DFT results

We ran r²SCAN molecular dynamics on the recoil ejection of F from the surface of amorphous HfO2 with 6.7 OH per nm², then modified (OH replaced by F: 3.3 per nm²) (kick along the outward normal to the F atom, which has 2 F-Hf bonds to the surface and lies 1.93 Å below the highest atom, 1.19 nm² cell at 0 K, one trajectory after a recoil of 9.932 eV) (remark: the fragment may still share charge with the slab where its flight was stopped; a learned potential made the glass) and found that its upward displacement of the F atom at 48.13 fs is 3.50 Å, its upward displacement of the F atom at 58.63 fs is 4.03 Å and its upward displacement of the F atom at 69.13 fs is 4.52 Å.
When the recoil ejection of F from the surface of initially bare TiN(100) surface with N replaced by 3 F (2.8 per nm²) (7.93 eV F recoil perpendicular to and away from the surface, site 2.13 Å below the outermost atom, 4 F–Ti surface bonds, cell area 0.71 nm², 0 K, one run) is calculated with r²SCAN molecular dynamics (remark: the fragment may still share charge with the slab where its flight was stopped), the upward displacement of the F atom at 6.05 fs is 0.54 Å, the upward displacement of the F atom at 12.34 fs is 1.08 Å, the upward displacement of the F atom at 17.98 fs is 1.52 Å, the upward displacement of the F atom at 25.53 fs is 2.05 Å, the upward displacement of the F atom at 34.14 fs is 2.57 Å and the upward displacement of the F atom at 43.79 fs is 3.08 Å.
We ran r²SCAN molecular dynamics on the recoil ejection of F from the surface of F/Mo(110) at a coverage of 4.8 atoms/nm² (5.613 eV F recoil perpendicular to and away from the surface, outermost site, 3 F–Mo surface bonds, cell area 0.84 nm², 0 K, one run) (remark: the fragment may still share charge with the slab where its flight was stopped) and found that its upward displacement of the F atom at 7.32 fs is 0.54 Å, its upward displacement of the F atom at 15.6 fs is 1.07 Å, its upward displacement of the F atom at 23.72 fs is 1.51 Å, its upward displacement of the F atom at 35.4 fs is 2.04 Å, its upward displacement of the F atom at 49.33 fs is 2.57 Å and its upward displacement of the F atom at 62.14 fs is 3.02 Å.